Relaxed structures from a DFT study of these cases:
- C on Si's site with added H near the interface of nitrided SiO2 on 4H-SiC(11-20)
- C on Si's site near the interface of nitrided SiO2 on 4H-SiC(11-20)

They can include metastable forms and reference structures, such as a clean host or a free molecule. Learned potentials proposed many of the starting structures, and made any amorphous part.

A periodic cell (C69H5N12O60Si106, charge -1), relaxed in r2SCAN:
252
Lattice="10.6618 0 0 0 10.0772 0 0.2082 1.0451 27.3764" pbc="T T T"
Si 2.632 0.179 0.602
C 2.719 2.141 0.562
Si 0.943 2.891 0.638
Si 8.013 0.411 0.728
Si 9.946 5.396 0.679
Si 6.195 7.825 0.715
C 6.299 9.699 0.701
Si 6.262 2.863 0.782
Si 4.583 5.297 0.782
Si 0.932 7.851 0.775
N 7.848 2.162 0.904
N 6.208 4.617 0.895
N 0.872 4.654 0.85
N 4.62 7.049 0.907
N 10.006 7.146 0.899
N 1.002 9.615 0.851
C 0.036 2.138 2.13
C 8.929 4.678 2.119
C 3.614 9.669 2.129
Si 0.071 0.248 2.174
Si 5.372 0.273 2.203
C 5.342 2.157 2.242
Si 3.577 2.755 2.205
Si 8.906 2.787 2.175
C 3.578 4.652 2.22
Si 1.814 5.283 2.206
Si 7.159 5.294 2.199
C 1.87 7.164 2.223
C 7.2 7.182 2.154
Si 3.642 7.763 2.214
Si 8.976 7.809 2.185
C 8.958 9.71 2.156
Si 2.714 0.229 3.717
Si 8.064 0.258 3.739
C 2.688 2.128 3.725
C 8.058 2.161 3.745
Si 0.912 2.762 3.726
C 0.929 4.655 3.746
Si 9.816 5.293 3.728
Si 6.293 7.809 3.739
C 0.933 9.697 3.741
C 6.281 9.701 3.728
Si 6.265 2.777 3.764
C 6.279 4.671 3.756
Si 4.488 5.285 3.767
C 4.511 7.186 3.769
C 9.825 7.195 3.753
Si 0.952 7.804 3.763
Si 0.054 0.25 5.29
Si 5.388 0.249 5.278
C 0.043 2.144 5.273
C 5.374 2.144 5.283
Si 3.593 2.761 5.279
Si 8.932 2.772 5.288
C 3.597 4.651 5.289
C 8.933 4.662 5.269
Si 1.819 5.284 5.29
Si 7.157 5.293 5.293
C 1.834 7.182 5.294
C 7.168 7.188 5.278
Si 3.613 7.807 5.3
Si 8.944 7.81 5.297
C 3.607 9.696 5.266
C 8.939 9.699 5.278
C 2.708 2.143 6.816
C 8.041 2.147 6.817
Si 0.932 2.767 6.822
Si 6.263 2.77 6.824
C 0.935 4.657 6.821
C 6.267 4.66 6.821
Si 4.489 5.287 6.832
Si 9.822 5.291 6.82
C 4.495 7.184 6.835
C 9.827 7.185 6.831
Si 0.942 7.808 6.837
Si 6.273 7.809 6.823
C 0.939 9.697 6.83
C 6.27 9.697 6.813
Si 2.715 10.326 6.823
Si 8.049 10.329 6.827
C 5.37 2.145 8.344
C 8.932 4.659 8.349
C 10.706 2.144 8.355
Si 3.595 2.768 8.367
Si 8.929 2.767 8.362
C 3.598 4.658 8.358
Si 1.821 5.289 8.365
Si 7.157 5.29 8.362
C 1.827 7.186 8.368
C 7.16 7.183 8.35
Si 3.603 7.809 8.38
Si 8.939 7.808 8.38
C 3.602 9.698 8.361
C 8.938 9.695 8.361
Si 5.38 10.328 8.358
Si 10.713 10.328 8.385
C 2.701 2.145 9.904
C 8.036 2.138 9.883
Si 0.921 2.764 9.912
Si 6.26 2.764 9.885
C 0.931 4.657 9.889
C 6.263 4.656 9.886
Si 4.49 5.29 9.901
Si 9.818 5.293 9.897
C 4.49 7.187 9.917
C 9.831 7.186 9.918
Si 0.944 7.814 9.92
Si 6.272 7.809 9.895
C 0.938 9.702 9.931
C 6.271 9.693 9.88
Si 2.715 10.325 9.92
Si 8.053 10.32 9.915
C 5.363 2.139 11.396
C 10.695 2.148 11.448
Si 3.587 2.771 11.448
Si 8.905 2.773 11.433
C 3.607 4.671 11.428
C 8.916 4.653 11.408
Si 1.823 5.296 11.425
Si 7.141 5.29 11.432
C 7.164 7.185 11.405
Si 5.399 10.315 11.427
C 1.811 7.199 11.459
Si 3.617 7.809 11.482
Si 8.94 7.807 11.475
C 3.604 9.699 11.46
C 8.932 9.694 11.455
Si 10.702 10.323 11.503
C 7.977 2.2 12.933
Si 6.234 2.779 12.936
C 0.939 4.658 12.944
Si 9.824 5.235 12.946
C 2.676 2.153 13.017
Si 0.914 2.776 13.011
C 6.229 4.644 12.983
Si 4.474 5.297 12.999
C 4.576 7.179 13.045
Si 6.383 7.782 13.007
C 6.316 9.691 12.963
Si 2.684 10.341 13.007
Si 8.082 10.41 13.016
C 9.784 7.128 13.069
Si 0.926 7.804 13.058
C 0.924 9.695 13.099
N 5.231 2.138 14.235
N 7.46 6.971 14.188
N 3.484 4.625 14.31
N 2.011 7.11 14.27
C 8.885 7.431 14.345
N 10.711 2.156 14.377
Si 7.265 5.259 14.423
Si 1.87 5.37 14.404
N 8.976 10.264 14.412
Si 5.345 10.451 14.36
Si 8.992 2.609 14.497
Si 3.65 2.87 14.453
C 8.987 4.53 14.479
Si 3.586 7.832 14.493
H 8.837 8.497 14.515
C 3.639 9.695 14.475
Si 10.604 10.476 14.577
H 3.135 10.055 15.382
O 9.499 6.94 15.545
O 6.285 10.066 15.6
O 0.896 5.113 15.703
H 8.364 2.344 15.807
O 6.451 4.871 15.776
Si 9.927 5.377 15.819
O 4.188 7.348 15.928
O 3.166 2.51 15.989
O 0.496 9.943 16.073
O 4.162 4.676 17.127
Si 5.753 5.025 17.198
Si 6.409 9.996 17.168
Si 3.345 3.312 17.398
O 9.53 5.038 17.366
Si 4.667 7.582 17.447
O 7.804 9.342 17.577
O 5.867 6.537 17.746
O 5.181 9.091 17.701
Si 0.553 9.971 17.692
O 6.424 1.394 17.78
O 1.912 3.573 18.074
O 0.406 1.428 18.162
O 6.415 3.986 18.241
O 1.973 9.415 18.255
O 4.226 2.494 18.503
O 3.462 7.315 18.496
O 10.107 9.137 18.564
Si 5.836 2.554 18.701
Si 9.868 5.019 18.936
Si 0.953 2.667 19.008
Si 8.552 9.281 18.992
O 0.426 6.045 19.282
Si 2.752 8.497 19.335
O 10.328 3.547 19.431
O 7.9 8.028 19.785
O 8.616 5.487 19.872
O 8.285 10.581 19.946
O 3.923 9.327 20.077
O 6.311 2.323 20.218
O 1.824 2.186 20.286
O 1.788 7.894 20.494
Si 0.658 6.773 20.711
Si 8.434 6.854 20.74
Si 7.215 1.198 20.948
O 9.901 7.38 21.223
Si 4.563 9.789 21.475
O 6.151 10.144 21.453
Si 2.363 1.847 21.749
O 3.759 1.054 21.856
O 1.036 5.694 21.874
O 7.463 6.616 22.008
O 8.055 1.958 22.118
O 1.188 0.984 22.475
O 4.306 8.597 22.543
O 2.659 3.177 22.632
O 9.676 4.119 22.638
O 6.998 4.217 22.938
Si 8.323 3.275 23.028
Si 0.18 5.158 23.143
Si 6.844 5.799 23.275
O 5.309 6.314 23.55
Si 4.945 7.891 23.84
O 10.186 6.374 23.958
O 6.399 8.537 24.058
Si 1.031 10.852 24.069
Si 2.315 3.403 24.194
O 1.196 4.549 24.236
O 10.142 10.727 24.438
O 1.916 9.595 24.525
O 8.586 2.792 24.562
O 7.698 5.992 24.651
O 1.652 2.068 24.824
O 8.892 8.266 25.046
O 7.566 10.529 25.014
O 3.598 3.764 25.091
Si 9.106 6.665 25.103
O 4.013 8.228 25.137
Si 8.899 1.341 25.191
Si 7.437 8.94 25.2
Si 2.855 9.179 25.773
Si 4.039 4.006 26.623
O 9.542 6.133 26.57
O 6.91 8.408 26.625
O 3.395 10.5 26.616
O 9.17 1.328 26.779
O 5.592 3.486 26.827
H 0.411 3.628 26.777
O 4.109 5.634 26.846
O 1.888 8.377 26.796
H 5.968 11.09 27.187

A periodic cell (C69H5N12O60Si106, net moment 1 μB), relaxed in r2SCAN:
252
Lattice="10.6618 0 0 0 10.0772 0 0.2082 1.0451 27.3764" pbc="T T T"
Si 2.637 0.17 0.597
C 2.727 2.13 0.561
Si 0.951 2.879 0.635
Si 8.022 0.399 0.727
Si 9.953 5.385 0.682
Si 6.204 7.815 0.711
C 6.309 9.688 0.701
Si 6.272 2.851 0.783
N 0.878 4.642 0.85
Si 4.593 5.285 0.776
Si 0.937 7.842 0.77
N 7.858 2.15 0.91
N 6.216 4.604 0.897
N 4.629 7.037 0.904
N 10.012 7.135 0.901
N 1.008 9.604 0.851
C 0.045 2.126 2.132
C 8.938 4.665 2.124
C 3.623 9.657 2.125
Si 0.079 0.237 2.171
Si 5.38 0.261 2.2
C 5.352 2.144 2.245
Si 3.586 2.743 2.201
Si 8.916 2.775 2.177
C 3.586 4.64 2.217
Si 1.823 5.271 2.201
Si 7.168 5.282 2.198
C 1.878 7.152 2.217
C 7.208 7.169 2.153
Si 3.65 7.751 2.205
Si 8.983 7.797 2.183
C 8.966 9.698 2.158
Si 2.724 0.215 3.709
Si 8.073 0.244 3.736
C 2.698 2.114 3.725
Si 0.922 2.749 3.721
C 0.938 4.641 3.746
Si 9.825 5.279 3.727
Si 6.302 7.795 3.734
C 0.943 9.683 3.739
C 6.29 9.687 3.728
C 8.068 2.147 3.752
Si 6.275 2.763 3.764
C 6.288 4.657 3.759
Si 4.498 5.271 3.76
C 4.52 7.172 3.763
C 9.834 7.18 3.752
Si 0.961 7.79 3.753
Si 0.065 0.235 5.282
Si 5.399 0.234 5.273
C 0.054 2.129 5.275
C 5.386 2.129 5.29
Si 3.604 2.746 5.274
Si 8.943 2.756 5.292
C 3.607 4.636 5.288
C 8.942 4.646 5.275
Si 1.829 5.268 5.283
Si 7.167 5.278 5.291
C 1.844 7.166 5.285
C 7.179 7.172 5.278
Si 3.624 7.792 5.287
Si 8.953 7.795 5.29
C 3.619 9.681 5.262
C 8.95 9.684 5.279
C 2.721 2.127 6.819
C 8.053 2.131 6.833
Si 0.945 2.751 6.816
Si 6.275 2.754 6.826
C 0.944 4.639 6.821
C 6.278 4.644 6.828
Si 4.5 5.27 6.823
Si 9.833 5.274 6.819
C 4.507 7.166 6.823
C 9.838 7.168 6.829
Si 0.953 7.791 6.819
Si 6.284 7.792 6.817
C 0.952 9.68 6.824
C 6.283 9.68 6.813
Si 2.728 10.31 6.811
Si 8.061 10.313 6.821
C 1.84 7.166 8.349
C 5.388 2.128 8.358
C 10.72 2.126 8.358
Si 3.61 2.751 8.363
Si 8.943 2.751 8.373
C 3.609 4.64 8.358
C 8.942 4.639 8.361
Si 1.832 5.271 8.356
Si 7.167 5.272 8.363
C 7.175 7.165 8.354
Si 3.618 7.791 8.357
Si 8.949 7.79 8.367
C 3.618 9.681 8.353
C 8.951 9.68 8.361
Si 0.065 10.31 8.368
Si 5.396 10.31 8.351
C 2.719 2.126 9.909
C 8.054 2.13 9.921
Si 0.939 2.746 9.901
Si 6.274 2.752 9.895
C 0.939 4.634 9.892
C 6.276 4.641 9.9
Si 4.5 5.272 9.891
Si 9.824 5.264 9.904
C 4.514 7.168 9.889
C 9.836 7.16 9.911
Si 0.952 7.788 9.884
Si 6.29 7.788 9.892
C 0.956 9.678 9.916
C 6.293 9.675 9.88
Si 2.734 10.309 9.901
Si 8.066 10.312 9.903
C 5.396 2.124 11.424
C 10.715 2.124 11.442
C 3.616 4.642 11.424
Si 1.831 5.26 11.42
Si 7.15 5.27 11.444
C 1.848 7.164 11.389
C 7.173 7.166 11.44
Si 3.62 7.788 11.42
Si 8.952 7.802 11.445
C 3.631 9.687 11.44
C 8.956 9.682 11.437
Si 5.42 10.302 11.414
Si 8.932 2.731 11.483
Si 3.605 2.753 11.451
C 8.928 4.64 11.457
Si 10.738 10.305 11.472
Si 1.027 7.808 12.947
C 2.681 2.146 13.033
Si 0.902 2.721 13.008
Si 6.265 2.734 12.984
C 0.919 4.634 12.971
C 6.254 4.62 13.005
Si 4.469 5.276 12.982
Si 9.826 5.314 12.972
C 4.51 7.158 12.961
C 9.889 7.245 13.008
Si 6.267 7.766 12.976
C 6.312 9.659 12.965
Si 8.115 10.213 13.034
Si 2.744 10.339 12.987
C 8.048 2.081 13.081
C 1.004 9.687 13.052
N 2.014 7.116 14.215
N 10.608 1.997 14.337
N 5.23 2.124 14.259
N 3.483 4.623 14.31
C 9.57 8.012 14.268
N 9.169 9.415 14.295
Si 1.875 5.386 14.396
N 6.997 7.009 14.357
Si 3.591 7.814 14.446
Si 5.371 10.443 14.377
Si 3.651 2.868 14.467
C 8.981 4.7 14.54
Si 7.181 5.301 14.482
C 3.675 9.678 14.473
Si 9.03 2.772 14.561
Si 10.685 10.308 14.567
H 7.368 7.59 15.097
H 3.155 10.028 15.375
O 9.639 7.317 15.476
O 6.4 10.122 15.58
O 0.873 5.249 15.701
H 8.47 2.292 15.845
O 6.497 4.73 15.84
Si 9.945 5.686 15.806
O 4.157 7.289 15.872
O 3.155 2.51 15.996
O 0.527 9.902 16.091
O 4.158 4.672 17.123
Si 5.748 5.002 17.226
Si 6.389 10.022 17.168
O 9.48 5.438 17.339
Si 3.325 3.321 17.408
Si 4.642 7.564 17.382
O 5.134 9.092 17.569
O 7.771 9.364 17.613
O 5.872 6.548 17.675
Si 0.57 9.976 17.726
O 6.351 1.411 17.794
O 1.882 3.614 18.034
O 0.414 1.449 18.119
O 6.373 4.001 18.322
O 1.982 9.432 18.305
O 3.441 7.301 18.431
O 4.175 2.51 18.539
O 10.09 9.17 18.57
Si 5.785 2.561 18.752
Si 9.844 5.157 18.893
Si 0.886 2.732 18.953
Si 8.54 9.327 19.025
O 10.217 3.614 19.2
O 0.458 6.072 19.31
Si 2.788 8.471 19.337
O 7.899 8.088 19.837
O 8.618 5.567 19.877
O 8.272 10.64 19.949
O 4.028 9.229 20.04
O 1.677 2.309 20.297
O 6.268 2.325 20.257
O 1.839 7.887 20.515
Si 0.684 6.792 20.746
Si 8.452 6.912 20.782
Si 7.201 1.22 20.982
O 9.931 7.428 21.235
Si 4.559 9.793 21.451
O 6.146 10.16 21.482
O 3.698 1.06 21.672
Si 2.313 1.876 21.706
O 1.04 5.702 21.896
O 7.493 6.652 22.046
O 8.048 1.977 22.138
O 1.181 0.983 22.458
O 2.675 3.163 22.627
O 9.689 4.112 22.639
O 4.28 8.655 22.566
O 7.008 4.244 22.942
Si 8.326 3.294 23.048
Si 0.186 5.152 23.162
Si 6.843 5.822 23.292
O 5.304 6.341 23.528
Si 4.938 7.914 23.838
O 10.176 6.36 23.972
O 6.396 8.553 24.058
Si 1.03 10.85 24.055
Si 2.33 3.392 24.19
O 1.214 4.542 24.241
O 10.14 10.738 24.425
O 1.91 9.59 24.514
O 8.587 2.806 24.579
O 7.681 6.004 24.676
O 1.66 2.059 24.813
O 8.896 8.27 25.041
O 7.569 10.536 25.017
O 3.614 3.746 25.086
Si 9.098 6.668 25.116
O 4.01 8.226 25.141
Si 8.904 1.347 25.194
Si 7.44 8.946 25.197
Si 2.848 9.176 25.765
Si 4.05 3.992 26.619
O 9.538 6.129 26.578
O 6.919 8.403 26.621
O 3.393 10.493 26.61
O 9.182 1.32 26.781
O 5.602 3.472 26.83
H 0.416 3.613 26.777
O 4.119 5.62 26.843
O 1.884 8.371 26.788
H 5.977 11.08 27.187

A periodic cell (C69H5N12O60Si106, net moment 1 μB), relaxed in r2SCAN:
252
Lattice="10.6618 0 0 0 10.0772 0 0.2082 1.0451 27.3764" pbc="T T T"
Si 2.633 0.174 0.599
C 2.721 2.135 0.561
Si 0.946 2.884 0.634
Si 8.015 0.403 0.725
Si 9.948 5.39 0.677
Si 6.196 7.819 0.71
C 6.302 9.692 0.701
Si 6.265 2.856 0.779
N 0.873 4.647 0.849
Si 4.586 5.29 0.777
Si 0.933 7.846 0.772
N 7.851 2.154 0.905
N 6.21 4.609 0.894
N 4.622 7.042 0.907
N 10.007 7.14 0.899
N 1.003 9.609 0.851
C 0.039 2.13 2.13
C 8.932 4.67 2.119
C 3.616 9.662 2.128
Si 0.073 0.242 2.171
Si 5.374 0.266 2.199
C 5.345 2.149 2.242
Si 3.58 2.747 2.201
Si 8.909 2.78 2.172
C 3.58 4.645 2.218
Si 1.817 5.276 2.201
Si 7.162 5.287 2.195
C 1.872 7.157 2.22
C 7.202 7.174 2.151
Si 3.643 7.756 2.209
Si 8.977 7.802 2.181
C 8.96 9.703 2.157
Si 2.717 0.22 3.712
Si 8.067 0.25 3.735
C 2.692 2.12 3.725
C 8.062 2.153 3.746
Si 0.916 2.754 3.72
C 0.932 4.647 3.745
Si 9.819 5.285 3.723
Si 6.295 7.8 3.733
C 0.936 9.689 3.741
C 6.284 9.693 3.728
Si 6.269 2.769 3.76
C 6.282 4.663 3.756
Si 4.492 5.276 3.761
C 4.514 7.177 3.767
C 9.828 7.186 3.751
Si 0.955 7.796 3.756
Si 0.058 0.24 5.285
Si 5.392 0.24 5.272
C 0.048 2.135 5.273
C 5.379 2.135 5.285
Si 3.597 2.752 5.273
Si 8.937 2.762 5.285
C 3.601 4.642 5.288
C 8.937 4.652 5.269
Si 1.824 5.274 5.284
Si 7.161 5.284 5.287
C 1.838 7.172 5.292
C 7.172 7.178 5.276
Si 3.617 7.798 5.294
Si 8.947 7.801 5.289
C 3.611 9.687 5.266
C 8.943 9.69 5.279
C 2.714 2.133 6.818
C 8.046 2.137 6.821
Si 0.938 2.758 6.815
Si 6.268 2.76 6.819
C 0.939 4.646 6.821
C 6.271 4.649 6.822
Si 4.494 5.277 6.824
Si 9.828 5.281 6.812
C 4.5 7.173 6.833
C 9.832 7.175 6.828
Si 0.947 7.797 6.828
Si 6.277 7.799 6.814
C 0.945 9.686 6.83
C 6.275 9.687 6.813
Si 2.72 10.317 6.817
Si 8.053 10.319 6.821
C 5.378 2.134 8.348
C 8.937 4.647 8.349
C 7.165 7.173 8.347
C 10.713 2.133 8.355
Si 3.602 2.758 8.361
Si 8.936 2.756 8.358
C 3.604 4.647 8.359
Si 1.828 5.278 8.357
Si 7.162 5.279 8.354
C 1.834 7.174 8.365
Si 3.609 7.798 8.371
Si 8.944 7.796 8.366
C 3.608 9.687 8.362
C 8.944 9.684 8.364
Si 5.386 10.318 8.35
Si 10.72 10.317 8.376
C 2.711 2.133 9.909
C 8.042 2.127 9.891
Si 0.932 2.754 9.899
Si 6.265 2.755 9.881
C 0.938 4.645 9.891
C 6.269 4.646 9.888
Si 4.495 5.278 9.894
Si 9.824 5.277 9.888
C 4.496 7.175 9.915
C 9.838 7.172 9.908
Si 0.952 7.798 9.908
Si 6.277 7.797 9.882
C 0.946 9.686 9.931
C 6.277 9.683 9.882
Si 2.723 10.314 9.913
Si 8.056 10.313 9.905
C 5.378 2.132 11.408
C 10.707 2.133 11.438
Si 3.596 2.762 11.449
Si 8.917 2.75 11.432
C 8.92 4.631 11.411
C 3.617 4.659 11.431
Si 1.831 5.276 11.423
Si 7.147 5.277 11.424
C 7.174 7.175 11.397
Si 8.949 7.797 11.443
Si 5.4 10.309 11.418
C 1.818 7.183 11.455
Si 3.627 7.794 11.474
C 3.61 9.688 11.464
C 8.944 9.689 11.461
Si 10.718 10.312 11.485
Si 9.843 5.224 12.923
C 2.68 2.139 13.029
C 8.011 2.158 12.979
Si 0.916 2.743 12.995
Si 6.247 2.761 12.951
C 0.946 4.629 12.955
C 6.249 4.634 12.991
Si 4.483 5.283 12.996
C 9.796 7.128 13.027
C 4.591 7.165 13.043
Si 0.944 7.791 13.038
Si 6.387 7.78 12.982
C 6.313 9.683 12.964
Si 2.702 10.331 13.01
Si 8.063 10.358 12.994
C 0.933 9.684 13.101
N 5.238 2.129 14.249
N 7.492 7.011 14.18
C 8.906 7.318 14.237
N 10.646 2.076 14.329
N 3.492 4.617 14.31
N 2.019 7.103 14.257
Si 7.256 5.283 14.432
Si 1.882 5.364 14.403
N 8.991 9.983 14.412
Si 5.352 10.445 14.371
Si 9.004 2.71 14.499
Si 3.654 2.864 14.463
C 8.996 4.581 14.494
Si 3.599 7.816 14.488
C 3.652 9.682 14.484
Si 10.641 10.415 14.586
H 8.537 9.504 15.177
H 3.147 10.037 15.393
O 9.511 7.032 15.463
O 6.337 10.077 15.595
O 0.894 5.147 15.704
H 8.41 2.26 15.774
O 6.457 4.909 15.787
Si 9.941 5.456 15.828
O 4.194 7.323 15.918
O 3.163 2.51 15.996
O 0.462 9.918 16.092
O 4.16 4.681 17.117
Si 5.746 5.038 17.213
Si 6.383 10.008 17.18
Si 3.336 3.323 17.407
O 9.513 5.16 17.362
Si 4.644 7.578 17.444
O 7.792 9.365 17.579
O 5.147 9.099 17.66
Si 0.548 9.981 17.724
O 6.382 1.408 17.776
O 5.852 6.549 17.762
O 0.396 1.449 18.139
O 1.896 3.59 18.058
O 6.413 3.99 18.237
O 1.968 9.435 18.273
O 4.209 2.518 18.523
O 3.427 7.319 18.475
O 10.088 9.15 18.57
Si 5.819 2.569 18.719
Si 9.855 5.067 18.939
Si 0.93 2.693 18.997
Si 8.535 9.3 19.009
O 0.426 6.067 19.295
Si 2.75 8.5 19.347
O 10.29 3.571 19.37
O 7.881 8.048 19.791
O 8.603 5.519 19.873
O 8.27 10.607 19.94
O 3.952 9.301 20.065
O 6.305 2.339 20.225
O 1.779 2.216 20.283
O 1.784 7.911 20.506
Si 0.651 6.792 20.731
Si 8.422 6.879 20.756
Si 7.207 1.215 20.964
O 9.892 7.41 21.221
Si 4.559 9.794 21.472
O 6.146 10.157 21.454
Si 2.343 1.857 21.74
O 3.74 1.063 21.8
O 1.025 5.707 21.881
O 7.456 6.632 22.018
O 8.053 1.969 22.124
O 1.182 0.981 22.466
O 4.296 8.615 22.547
O 2.652 3.179 22.627
O 9.68 4.119 22.639
O 7 4.228 22.937
Si 8.323 3.285 23.04
Si 0.177 5.16 23.154
Si 6.836 5.808 23.284
O 5.3 6.322 23.545
Si 4.939 7.898 23.841
O 10.175 6.375 23.961
O 6.395 8.542 24.054
Si 1.024 10.852 24.063
Si 2.314 3.403 24.193
O 1.202 4.556 24.239
O 10.134 10.73 24.428
O 1.91 9.596 24.521
O 8.583 2.798 24.57
O 7.688 5.998 24.659
O 1.646 2.069 24.816
O 8.889 8.27 25.046
O 7.56 10.533 25.014
O 3.601 3.754 25.087
Si 9.098 6.669 25.108
O 4.009 8.229 25.137
Si 8.896 1.342 25.192
Si 7.433 8.944 25.197
Si 2.849 9.179 25.769
Si 4.042 3.998 26.618
O 9.538 6.13 26.571
O 6.906 8.404 26.62
O 3.392 10.497 26.613
O 9.173 1.32 26.778
O 5.595 3.478 26.826
H 0.41 3.619 26.776
O 4.111 5.626 26.843
O 1.885 8.373 26.793
H 5.97 11.084 27.187
